First-principles data

Task: estimate the GGA-PBEsol result for ordered GaP₀.₂₅Sb₀.₇₅ [Cm, no. 8].
Answer: volume 26 Å³/atom